Calculated properties

Within PBEsol, Si: silicon with 1 C and 1 P added, and 3 Si removed, in charge state +1, structure b857c0 is found to have an energy relative to the initial configuration of -0.39 eV.